Simulation summary

r2SCAN on HSE06 geometries gives a substitutional Cu impurity at the Si site in sinoite (Si2N2O) (charge 0, spin 3/2, about C1 symmetry, nucleus: Cu with 1 O at 1.81 Å and 3 N at 1.87 to 1.89 Å, part of the defect and with the most spin) (remark: transition-metal guests' couplings missed their lab check; much of the isotropic part may be the PAW potential's error; the orbital term is left out, and may be large) an isotropic ⁶³Cu HFCC of -156 MHz.
r2SCAN on HSE06 geometries gives Cu on Zn's site next to a vacancy of O in wurtzite ZnO [P63mc] (charge +2, spin 1/2, about Cs symmetry, nucleus: Cu with 3 O at 1.85 to 1.89 Å, part of the defect and with the most spin) (remark: transition-metal guests' couplings missed their lab check; much of the isotropic part may be the PAW potential's error; the orbital term is left out, and may be large) an isotropic ⁶³Cu HFCC of -231 MHz.
PBEsol on HSE06 geometries predicts that a substitutional Cu atom in diamond cubic Si [Fd-3m, no. 227] (charge -2, spin 1/2, about Cs symmetry, nucleus: Cu with 4 Si at 2.27 to 2.31 Å, part of the defect, 2.31 Å from the atom with the most spin) (remark: transition-metal guests' couplings missed their lab check; much of the isotropic part may be the PAW potential's error; the orbital term is left out, and may be large) has an isotropic ⁶³Cu HFCC of -5.96 MHz.
HSE06 predicts that a Cu interstitial defect in corundum (Al2O3) (charge +3, spin 1, about S6 symmetry, nucleus: Cu with 6 O at 1.92 Å, part of the defect and with the most spin) (remark: transition-metal guests' couplings missed their lab check; much of the isotropic part may be the PAW potential's error; the orbital term is left out, and may be large) has an isotropic ⁶³Cu HFCC of -295 MHz.
DD-PBE0 on HSE06 geometries gives a pair made of a substitutional C impurity at the Si site and a Cu interstitial defect in low quartz (SiO2) (charge 0, spin 1/2, about C2 symmetry, nucleus: Cu with 2 O at 1.78 Å and 1 C at 1.91 Å, part of the defect and with the most spin) (remark: transition-metal guests' couplings missed their lab check; much of the isotropic part may be the PAW potential's error; the orbital term is left out, and may be large) an isotropic ⁶³Cu HFCC of -238 MHz.
DD-PBE0 on HSE06 geometries predicts that a substitutional Cu impurity at the Ti site in tetragonal TiSrO3 [I4/mcm, no. 140] (charge -2, spin 1/2, about C1 symmetry, nucleus: Cu with 6 O at 1.98 to 2.11 Å, part of the defect and with the most spin) (remark: transition-metal guests' couplings missed their lab check; much of the isotropic part may be the PAW potential's error; some of the distortion may be the host's own; the orbital term is left out, and may be large) has an isotropic ⁶³Cu HFCC of -217 MHz.
r2SCAN on HSE06 geometries gives a substitutional Cu impurity at the Ti site in rutile TiO2 [P42/mnm, no. 136] (charge +2, spin 5/2, about C1 symmetry, nucleus: Cu with 6 O at 1.95 to 1.97 Å, part of the defect and with the most spin) (remark: transition-metal guests' couplings missed their lab check; a lower, rearranged state exists; much of the isotropic part may be the PAW potential's error; the orbital term is left out, and may be large) an isotropic ⁶³Cu HFCC of -126 MHz.
DD-PBE0 on HSE06 geometries predicts that a substitutional Cu impurity at the Si site in 4H-SiC [P63mc, no. 186] (4H polytype, charge 0, spin 3/2, on the hexagonal site of Si, about C3v symmetry, nucleus: Cu with 4 C at 2.01 to 2.02 Å, part of the defect and with the most spin) (remark: transition-metal guests' couplings missed their lab check; much of the isotropic part may be the PAW potential's error; the orbital term is left out, and may be large) has an isotropic ⁶³Cu HFCC of -131 MHz.
PBEsol on HSE06 geometries gives a substitutional Cu impurity at the Ge site in rutile GeO2 [P42/mnm, no. 136] (charge -1, spin 1, about D2h symmetry, nucleus: Cu with 6 O at 1.94 to 1.96 Å, part of the defect and with the most spin) (remark: transition-metal guests' couplings missed their lab check; much of the isotropic part may be the PAW potential's error; the orbital term is left out, and may be large) an isotropic ⁶³Cu HFCC of -169 MHz.
PBEsol on HSE06 geometries predicts that a substitutional Cu impurity at the Ga site in hexagonal GaN (charge 0, spin 1, about Cs symmetry, nucleus: Cu with 4 N at 1.96 to 1.99 Å, part of the defect and with the most spin) (remark: transition-metal guests' couplings missed their lab check; much of the isotropic part may be the PAW potential's error; the orbital term is left out, and may be large) has an isotropic ⁶³Cu HFCC of -114 MHz.
DD-PBE0 on HSE06 geometries gives a substitutional Cu impurity at the In site in bixbyite In2O3 [Ia-3, no. 206] (charge 0, spin 1, on the In site with 6 O at a mean 2.18 Å, about S6 symmetry, nucleus: Cu with 6 O at 2.05 to 2.06 Å, part of the defect and with the most spin) (remark: transition-metal guests' couplings missed their lab check; much of the isotropic part may be the PAW potential's error; the orbital term is left out, and may be large) an isotropic ⁶³Cu HFCC of -294 MHz.